Simulation summary

crystal & system & functional & remark & shortest C-Ru bond length between adsorbate and surface [Å] & shortest C-O bond length between adsorbate and surface [Å] & largest C-C bond length change, adsorbed minus free molecule [Å] & largest change in C–F bond distance upon adsorption [Å] \\
\hline
hexafluorobutadiene adsorbed on Ru(0001), with a quarter layer of O in hcp hollows (2×2) & coverage 0.99 per nm², intact & r²SCAN+rVV10 & at best metastable, as a reacted form is lower in r2SCAN+rVV10; a bond of the surface opens & 2.10 & 1.35 & 0.213 & 0.066 \\